Q: What does mBJ give for tetragonal GeSiS4 in #82?
A: The hole mass (harmonic mean over directions) is 1.642 m_e.

Q: What does r²SCAN+D3(BJ) give for tetragonal Al3As2Sb in #119 (under uniaxial strain of +0.75% in the [001] direction)?
A: The hole mass (harmonic mean over directions) is 0.240 m_e.

Task: estimate the DFT (PBEsol) result for tetragonal AgCsF2 in #123 (remark: doubtful).
Answer: hole mass (harmonic mean over directions) 1.745 m_e

Q: What does PBEsol+D3 give for trigonal Mg3H4O5 in #164?
A: The hole mass (harmonic mean over directions) is 1.176 m_e.

Task: estimate the PBE+D3(BJ) result for monoclinic Sb2SSeI2 in #11 (under uniaxial strain of -1.6% in the [001] direction) (remark: doubtful).
Answer: hole mass (harmonic mean over directions) 0.632 m_e

Q: What does DFT-LDA give for monoclinic SnGe3SeTe3 in #8 (+2% (001) biaxial strain)?
A: The hole mass (harmonic mean over directions) is 0.281 m_e.

Q: What does DFT (PBE) give for monoclinic ZnHg2MgSe4 in #5?
A: The hole mass (harmonic mean over directions) is 0.121 m_e.

Q: What does DFT (PBEsol) give for rosiaite (PbSb2O6)?
A: The hole mass (harmonic mean over directions) is 0.675 m_e.

Q: What does LDA+U give for monoclinic SnTi2Pb3O9 in #6 (+2.25% (001) biaxial strain)?
A: The hole mass (harmonic mean over directions) is 0.630 m_e.

Task: estimate the DFT (PBE) result for orthorhombic TaPb2ScO6 in #25 (under uniaxial strain of -3% in the [100] direction) (remark: doubtful).
Answer: hole mass (harmonic mean over directions) 0.623 m_e

Q: What does r2SCAN meta-GGA give for cubic InScN2 in #227?
A: The hole mass (harmonic mean over directions) is 0.634 m_e and the energy relative to the R-3m order is 2.797 meV/atom.

Q: What does GLLB-SC give for MgZnSe2 in R3m?
A: The hole mass (harmonic mean over directions) is 0.394 m_e.